Computed values

According to PBEsol ΔSCF on r²SCAN+rVV10 geometries, an F atom (bonded to C; F-C 1.37 Å) of intact adsorbed hexafluorobutadiene on clean m-HfO$_2$(-111) (coverage = 0.76/nm2) (remark: its lab check passed, but had no case like this; at best metastable, as a reacted form is lower) has a core-level F 1s binding energy (from the vacuum level of the adsorbate-free surface, calibrated to one measured line) of 691.41 eV.